r2SCAN predicts that BaPd3Si (Imma) has a computed E_gap of 0.00 eV.
r2SCAN+rVV10 shifted to the HSE06 gap predicts that Rb2PaPu2S6 (C2/m) has a refractive index n (λ → ∞) of 2.14, an electronic contribution to the dielectric constant of 4.60, a real refractive index (589 nm) of 2.38, an optical anisotropy Δn in the long-wavelength limit of 0.318, a birefringence at a wavelength of 589 nm of 1.062 and an optical absorption edge at 1 μm⁻¹ (direct transitions only) of 2.08 eV.
r2SCAN gives the 193Ir Mössbauer parameters of Zr4IrCu (Cmmm) an iridium isomer shift referenced to metallic iridium of 2.17 mm/s.
r2SCAN+U gives KCo3Fe(PO4)3 (Pnnm) a number of electrons in occupied 3p states per P atom of 1.0, an occupied P 3p band centre relative to the VBM of -6.85 eV, a number of electrons in occupied 2p states per O atom of 5.1 and an occupied O 2p band centre relative to the VBM of -4.68 eV.
r2SCAN predicts that rubidium hexafluorophosphate (R-3m) has a minimum phosphorus–fluorine bond distance d_min of 1.62 Å and a minimum rubidium–fluorine bond distance d_min of 3.05 Å.
r2SCAN gives Co4Ni2Rh3 (C2/m) a V/N of 12.0 A^3/atom.
r2SCAN gives Ba3MgIn2 (P4/mmm) a shear modulus G of 12.9 GPa, a tensile modulus of 32.4 GPa, a lateral contraction ratio ν of 0.25, a calculated density of 4.63 g/cm³, a bulk modulus −V(∂P/∂V) of 21.5 GPa and a universal elastic anisotropy (A_U) of 1.9.
r2SCAN predicts that MnRuSn4 (I4/mcm) has a V/N of 20.8 A^3/atom.
r2SCAN+rVV10 gives Tl2Cr2TaSe6 (C2/m) a ΔE_f of -0.71 eV/atom.
r2SCAN+rVV10 gives LiSrPuSe3 (P21/m) a computed minimum direct band gap of 0.60 eV and a computed electronic band gap E_g with SOC included of 0.52 eV.
r2SCAN gives Zr4Al11Si (Pmmm) a free-carrier plasma energy without interband screening of 4.27 eV, a smallest principal value of unscreened ħω_p of 3.24 eV, an energy of the lowest-lying plasmon of 16.63 eV, a solar absorptance at zero transmittance of 42 %, a visible light transmittance of a 10 nm film of 15 % and a hyperbolic bandwidth of 0.00 eV.
r2SCAN predicts that ZrPd8 (I4/mmm) has an ε′(633 nm) of -0.91 and an imaginary relative permittivity (2nk) at 633 nm of 22.
r2SCAN predicts that HfCoRh2 (P4/mmm) has a Fermi-level DOS including spin-orbit effects of 0.49 per eV per atom and a binding energy per atom relative to free atoms (SOC included) of 5.91 eV/atom.
r2SCAN+rVV10 predicts that FrTlCl3 (R-3) has a valence-band hole effective mass within the ab plane of 0.63 m₀ and a hole effective mass along the c axis of 0.66 m₀.
r2SCAN gives Tl3Sc3HfS8 (R-3m) a minimum hafnium–sulfur bond distance d_min of 2.56 Å, a minimum scandium–sulfur bond distance d_min of 2.58 Å and a minimum thallium–sulfur bond distance d_min of 3.19 Å.
r2SCAN shifted to the HSE06 gap predicts that NaCaBiO3 (C2/c) has an optical absorption edge at 1 μm⁻¹ (direct transitions only) of 3.12 eV, a computed offset of the absorption onset above the band gap of 0.04 eV, an optical absorption edge at 10 μm⁻¹ (direct transitions only) of 3.45 eV, a coefficient of direct absorption for 589 nm light of 0.00 per μm and a maximum theoretical PV efficiency for a 0.5-micrometer-thick absorber (direct absorption only) of 3.2 %.